Task: estimate the DFT-HSE06 result for the silver hafnium nitride AgHf2N3 (space group P-3m1) (cell parameters taken from NaHf2N3).
Answer: me* 0.59 mₑ

Task: estimate the r2SCAN+rVV10 result for Sn5Se2I6 (space group C2/m).
Answer: me* 0.43 mₑ

Q: What does DFT-PBEsol give for the magnesium zinc sulfide MgZn5S6 (space group C222) (cell parameters taken from MgCd5S6)?
A: The me* is 0.14 mₑ.

Task: estimate the DFT-PBEsol result for KRb2Ag3O6 (space group C2/m) (C2/m order with 67% unlike pairs).
Answer: me* 0.70 mₑ

Task: estimate the DFT-r2SCAN result for Al5PSb4 (space group R3m) (+1.5% biaxial strain in the (0001) plane, other dimensions held).
Answer: me* 0.17 mₑ

Q: What does r2SCAN+D3(BJ) give for tellurium(IV) oxide (space group C2/c) (+3% [100]/[010] shear strain)?
A: The me* is 0.49 mₑ.

Task: estimate the DFT (LDA) result for Cs6BiSbSe6 (space group R3m).
Answer: me* 0.48 mₑ

Q: What does DFT-HSE06 give for the calcium cadmium molybdenum oxide CaCdMo2O8 (space group I-4)?
A: The me* is 1.22 mₑ.

Task: estimate the DFT-r2SCAN result for SnGe3Se3Te (space group Pm) (under biaxial strain of +2.4% in the (001) plane, other dimensions fixed).
Answer: me* 0.27 mₑ

Task: estimate the TASK result for Al2Ga2Sb3As (space group P3m1).
Answer: me* 0.16 mₑ

Q: What does HSE06+D3(BJ) give for C20H17ClN2O4 (space group P1) (at 3 GPa) (remark: doubtful)?
A: The me* is 4.98 mₑ.

Task: estimate the mTASK result for the cesium zinc phosphide CsZnP (space group P-6m2) (-2.4% [1-100] uniaxial strain, lateral dimensions fixed).
Answer: me* 0.37 mₑ

Task: estimate the DFT-r2SCAN result for SrMg3PbN4 (space group Cm) (-3% uniaxial strain along [001]).
Answer: me* 0.16 mₑ

Q: What does vdW-DF-C09 give for AlH3 (space group R-3c) (at 15 GPa)?
A: The me* is 0.35 mₑ.

Task: estimate the DFT-HSE06 result for SrTaNO2 (space group P4mm).
Answer: me* 0.50 mₑ

Task: estimate the DFT-HSE06 result for the potassium gold sulfide KAuS2 (space group Cmcm) (cell parameters taken from RbAuS2).
Answer: me* 0.54 mₑ

Q: What does DFT-r2SCAN give for C6HF2N3O6 (space group C2) (pressurized to 1.5 GPa) (remark: doubtful)?
A: The me* is 3.97 mₑ.

Task: estimate the DFT-r2SCAN result for the magnesium sodium tin sulfide MgNa2SnS4 (space group P-42m).
Answer: me* 0.33 mₑ

Task: estimate the r2SCAN-L result for CsRbSn2O3 (space group R-3m) (+1.2% shear strain between [1-100] and [0001]).
Answer: me* 0.33 mₑ

Q: What does DFT-PBEsol give for LiAs3O8 (space group C2/m)?
A: The me* is 0.52 mₑ.

Q: What does MS2 give for C4H3Cl2NS (space group P21/c)?
A: The me* is 1.98 mₑ.

Task: estimate the DFT (LDA) result for the lead cadmium sulfide PbCd3S4 (space group Pm).
Answer: me* 0.32 mₑ

Task: estimate the DFT (LDA) result for NiAs-type baria (pressurized to 8 GPa).
Answer: me* 0.47 mₑ
As measured, BaO (phase not stated) at ambient pressure has an electron mass of 0.86 m_e (500 to 700 K, polaron, Hall mobility).

Task: estimate the DFT-r2SCAN result for orthorhombic tritantalum pentanitride.
Answer: me* 0.45 mₑ

Q: What does DFT-r2SCAN give for Ga4AlBP4Sb2 (space group Cm)?
A: The me* is 0.28 mₑ.

Q: What does DFT-PBEsol give for ScO2 (space group C2/m)?
A: The me* is 1.54 mₑ.

Task: estimate the HLE17 result for As2S2Se (space group R-3m) (on the lattice of Sc2S2Se).
Answer: me* 0.20 mₑ

Q: What does rev-vdW-DF2 give for SbF4 (space group P1)?
A: The me* is 1.04 mₑ.

Task: estimate the DFT-r2SCAN result for CsRbLi2Te2 (space group P4mm).
Answer: me* 0.27 mₑ

Task: estimate the mBEEF result for C6Cl4S4 (space group P21/c).
Answer: me* 1.56 mₑ

Task: estimate the optB88-vdW result for GeSSe (space group Ima2).
Answer: me* 0.55 mₑ

Task: estimate the GLLB-SC result for Pb2Mg2SSe3 (space group P3m1).
Answer: me* 0.52 mₑ